DFT results

1T-vanadium diselenide was studied in HSE, where its calculated bandgap energy equals 0.00 eV.